Calculated properties

amorphous InGaZnO4, Zn atom (bonded to 3 O; to 4 O without the defect; 1.85 Å from the defect) at an O vacancy (charge 0; the missing O was bonded to 1 In and 2 Zn; nearest metals Zn at 1.9 Å, In at 1.9 Å, Zn at 2.3 Å, Ga at 2.8 Å and Ga at 3.0 Å)
functional: HSE06 on r2SCAN geometries
remark: such values missed their lab check; a learned potential made the glass
quadrupole coupling C_Q of ⁶⁷Zn: 22.0 MHz